{"formula": "parallel bilayer of H-WTe2 on H-MoTe2 in AbA AbA stacking", "case": "bottom-up stacking notation, uppercase anions, strained into a commensurate 1×1 cell", "xc": "HSE06-D3(BJ) on r2SCAN+rVV10 geometries", "remark": "not checked against measurements; sensitive to the layer spacing, which this method didn't relax", "energy relative to AbA BcB stacking [meV per unit cell]": 178.63}
{"formula": "quartz (SiO2)", "sg": "P3221", "case": "Mg_Si–V_O center, most stable geometry for each charge state", "xc": "HSE06", "remark": "the supercell may bias an open shell's anisotropy; not checked against measurements", "lowest principal value of the elastic dipole (positive if it expands the crystal) (charge -1, Fermi level at the valence band top) [eV]": 0.0, "middle principal value of the elastic dipole (positive if it expands the crystal) (charge -1, Fermi level at the valence band top) [eV]": 2.9, "highest principal value of the elastic dipole (positive if it expands the crystal) (charge -1, Fermi level at the valence band top) [eV]": 8.2}
{"formula": "amorphous In-Ga-Zn oxide (In:Ga:Zn = 2:1:1)", "case": "O atom (neighbours In at 2.07 Å (which has 5 O), In at 2.12 Å (6 O), In at 2.15 Å (6 O)), defect-free, quenched sample 1, 1 eV broadening, energy scale calibrated to ZnO's measured peak", "xc": "r2SCAN with a full core hole", "remark": "such values missed their lab check; a learned potential made the glass", "peak energy of the O K-edge absorption (5th of 5 peaks) [eV]": 545.9}
{"formula": "B3 AlP", "case": "Ti_Al defect, N_defect = 1e20 cm^-3, charge state +1, free-carrier scattering omitted", "xc": "HSE06 (partly with r2SCAN force constants) + T-matrix and Boltzmann transport", "remark": "the same calculation in r2SCAN missed its lab check on dopants that give free carriers", "lattice thermal conductivity at 300 K (with only the defect's mass change) [W/(m K)]": 84.3}
{"formula": "Al(acac)(CH3)2 adsorbed on Mo(321)", "case": "acac: acetylacetonate", "xc": "RPBE//rev-vdW-DF2", "remark": "the same calculation in rev-vdW-DF2 missed its lab check on binding energies; some starts fell apart, so it may be short-lived", "harmonic free energy of adsorption at 10 Pa (200 °C) [eV]": 0.09, "harmonic free energy of adsorption at 10 Pa (300 °C) [eV]": 0.42, "harmonic free energy of adsorption at 10 Pa (400 °C) [eV]": 0.74}
{"formula": "bare ruthenium(0001)", "case": "bis(dimethylamino)dimethylsilane adsorbed, 10 Pa gas pressure, 1.01 nm² cell", "xc": "transition-state theory on optB88-vdW//r2SCAN+rVV10", "remark": "not checked against measurements", "log10 of the equilibrium fractional coverage by the intact molecule, ignoring reactions (250 °C)": -0.8}
{"formula": "rutile SnO2", "sg": "P42/mnm", "case": "Gd on Sn's site", "xc": "HSE06", "remark": "a lower state may be missing; the carriers may be the host's own; a charge may not be stable; the host's gap may be too narrow; not checked against measurements; 4f levels left out", "transition level above valence band (+1/0) [eV]": 0.25, "transition level below conduction band (+1/0) [eV]": 2.61}
{"formula": "a-InGaZnO4 (cooling rate 3 K/ps)", "case": "O atom (bonded to 2 In and 1 Ga; to 3 In and 1 Ga without the defect; 1.79 Å from the defect) at an O vacancy (charge +2; the missing O was bonded to 1 In, 1 Ga and 2 Zn; nearest metals Zn at 2.1 Å, Zn at 2.2 Å, Ga at 2.2 Å, In at 2.3 Å and Ga at 2.9 Å)", "xc": "LAK on r2SCAN geometries", "remark": "such values missed their lab check; a learned potential made the glass", "quadrupole coupling C_Q of ¹⁷O [MHz]": 4.61}